DFT results

Calculations on the reaction O-H* + SiMe2Cl2 → O-SiMe2Cl* + HCl (SiMe2Cl2 = dichlorodimethylsilane) on amorphous SiO2 with 4.1 OH per nm² (1.45 nm² cell) with rev-vdW-DF2//r2SCAN+rVV10 (remark: r2SCAN+rVV10 missed its lab check on barriers; one patch of a glass that a learned potential made; the reference surface relaxed to a lower form; the slab has a lower form) yield a transition-state energy referenced to the reactants at infinite separation of 0.29 eV. With rev-vdW-DF2//r2SCAN+rVV10, we obtain for the reaction Hf(NMe2)4 → Hf(NMe2)3* + NMe2* (Hf(NMe2)4 = tetrakis(dimethylamido)hafnium) at a full inhibitor layer of pyridine (bound by pyridine → C5H4N* + ½ H2; 4.7 per nm²), less one molecule per cell, on clean tungsten (110) surface (simulation cell cross-section 1.48 nm²) (remark: not checked against measurements; the inhibitors move aside, over an unknown barrier) a transition-state energy referenced to the reactants at infinite separation of 1.90 eV, an E<sub>a</sub> from the adsorbed state of 2.81 eV, a ΔE<sub>TS</sub>, inhibited minus uninhibited surface, each at its best site of 4.90 eV and a final-state energy with products adsorbed, relative to reactants at infinite separation of 0.56 eV. With ωB97M-V//r2SCAN+rVV10, we obtain for the reaction [C2H3O2]* + HfCp2Me2 → Me* + [C2H3O2]Hf(C5H5)2Me* (HfCp2Me2 = bis(cyclopentadienyl)dimethylhafnium) at a full inhibitor layer of acetic acid (bound by AcOH + OH* → C2H3O2* + H2O; 6.7 per nm²) on a-HfO<sub>2</sub> slab with 6.7 surface OH per nm² (simulation cell cross-section 1.19 nm²) (remark: not checked against measurements; from a constrained structure, not a true saddle; one patch of a glass that a learned potential made) a transition-state energy referenced to the reactants at infinite separation of 0.92 eV and an E<sub>a</sub> from the adsorbed state of 1.87 eV. Calculations on the reaction NH2* + FC6H4NH2 → C6H5FN* + NH3 on amorphous Si3N4 with 4.3 NH2 and 4.3 NH per nm² (1.16 nm² cell) with r2SCAN+rVV10 (remark: this method missed its lab check on barriers; its edge-sharing tetrahedra may be unusually reactive; one patch of a glass that a learned potential made; the slab has a lower form) yield a transition-state energy referenced to the reactants at infinite separation of 0.93 eV. Calculations on the reaction RuO4 → RuO3* + O* at a full inhibitor layer of hexanethiol (bound by HexSH → C6H13S* + ½ H2; 5.7 per nm²), less one molecule per cell, on clean ruthenium (0001) surface (simulation cell cross-section 1.57 nm²) with rev-vdW-DF2//r2SCAN+rVV10 (remark: not checked against measurements; an unconfirmed saddle; its electronic state is in doubt) yield a transition-state energy referenced to the reactants at infinite separation of -3.58 eV, an E<sub>a</sub> from the adsorbed state of 0.04 eV and a ΔE<sub>TS</sub>, inhibited minus uninhibited surface, each at its best site of 0.96 eV.